First-principles data

Q: What does r²SCAN give for MoPd3 (R-3m)?
A: The atomic volume is 15.0 Å3/atom.

Q: What does r²SCAN give for chalcopyrite CdSiAs2 (+2% uniaxial strain along [001])?
A: The effective mass of electrons is 0.07 mₑ.

Task: estimate the PET-OMAD-S (machine-learned potential) result for MgCdZn2S4 (I-42m).
Answer: G_VRH 23.66 GPa, E_VRH 63.43 GPa, elastic tensor component C11 83.24 GPa, elastic tensor component C12 56.34 GPa, elastic tensor component C13 56.85 GPa and elastic tensor component C33 89.23 GPa

Q: What does PET-MAD-S 1.6 (machine-learned potential) give for Sc2InAuSe4 (P2/m, monoclinic)?
A: The atomic volume is 24.1 Å3/atom.

Q: What does MACE-MPA-0 (machine-learned potential) give for CsMoSO6 (P312, trigonal)?
A: The lowest zone-center optical phonon frequency (negative if imaginary) is 52.10 1/cm.

Q: What does PBEsol+SOC give for CoNi5In2 (I4/mmm, tetragonal)?
A: The electronic DOS in a window of about ±0.2 eV centered on the Fermi energy is 1.101 states/eV per atom, the largest single-site spin moment (m_max) is 1.363 μB and the highest atom-resolved orbital moment mL in absolute value is 0.128 μB.

Task: estimate the SOGGA11 result for BaRuNi3O8 (R-3m, rhombohedral).
Answer: net magnetization 0.30 μ_B/atom

Task: estimate the PET-OMat-S+D3(BJ) (machine-learned potential) result for CH4N2Se (P2_12_12, orthorhombic) (at 2 GPa).
Answer: atomic volume 10.2 Å3/atom

Q: What does PET-OMat-S (machine-learned potential) give for Mo2Co3Ni3 (P-6m2, hexagonal)?
A: The formation enthalpy is -0.05 eV/atom.

Task: estimate the GGA-PBEsol result for CoPd (Pmma) (+1.5% biaxial strain in the (001) plane).
Answer: orbital part of the moment on the most strongly magnetic element 0.099 μB, elastic strain energy 6.229 meV per atom and direction-averaged in-plane stress σip (positive for tension) 5.086 GPa

Q: What does r²SCAN give for FeRh4CuGa2 (P4/mmm)?
A: The formation enthalpy is -0.50 eV/atom.

Task: estimate the HSE result for Cd4S2SeTe (C2).
Answer: atomic volume 28.6 Å3/atom

Task: estimate the r²SCAN result for RuCo4Ni3 (Pmm2, orthorhombic).
Answer: electronic DOS in a window of about ±0.2 eV centered on the Fermi energy 0.950 states/eV per atom, spin polarisation in the vicinity of the Fermi level -52.52 % and largest single-site spin moment (m_max) 2.033 μB

Q: What does HSE06+D3 give for C13H6Cl2N3O2 (P2_1/c, monoclinic)?
A: The calculated Eg is 1.18 eV.

Q: What does BEEF-vdW give for Sc2ZrTiCo4 (P4/mmm, tetragonal) (remark: doubtful: it includes the strain energy of another functional's geometry)?
A: The formation enthalpy is -0.36 eV/atom.

Task: estimate the GGA-PBEsol result for TaRuCoPt (Pmmm).
Answer: electronic DOS in a window of about ±0.2 eV centered on the Fermi energy 0.685 states/eV per atom and Fermi-surface average of vF 3.787 10⁵ m/s